triclinic RbLiBe2F6 [P1, No. 1] by r²SCAN+rVV10 => mean atomic volume 12.3 Å³/atom
YbB2 [P6/mmm] by DFT-PBEsol => f-electron excitation energy to the unoccupied bands in the Hubbard-I approximation 4.4 eV
tetragonal La2ThIn [P4/mmm, No. 123] by anisotropic Eliashberg theory in PBEsol => anisotropic Eliashberg Tc 8.4 K
chalcopyrite CdSnP2 [I-42d] by DFT (LDA) => ρ_calc 4.99 g cm⁻³ [observed: density 4.853 g/cm³ (chalcopyrite, X-ray)]
FeSe2 [Pa-3] by DFT-r2SCAN => net magnetic moment μ 0.00 μB per atom
monoclinic KLiZn3O4 [Cm, No. 8] by DFT-HSE06 => enthalpy of formation -1.57 eV/atom
K3Rh(OH)6 [R-3c] by DFT-HSE06 => calculated minimum direct band gap 4.28 eV
Ca2MgGaN3 [Cm] by DFT-r2SCAN => calculated energy band gap 1.47 eV
cubic CaPd2In [Fm-3m, No. 225] by DFT-PBE => ρ_calc 7.79 g cm⁻³, E_hull (compound itself excluded from the hull) 9 meV/atom, cohesive energy 3.56 eV/atom, density of states at the Fermi level 0.50 per eV per atom
tetragonal stannous fluoride by rev-vdW-DF2 => net magnetic moment μ 0.00 μB per atom
rhombohedral scandium oxychloride [R-3m, No. 166] by DFT-r2SCAN => enthalpy of formation -3.27 eV/atom [observed: ScOCl (Pmmn): formation enthalpy -957.3 kJ/mol (298 K)]
Ca3In2N4 [C2/m] by a fit to the RPA's screening (on r²SCAN's bands) => screening parameter μ 1.35 Å⁻¹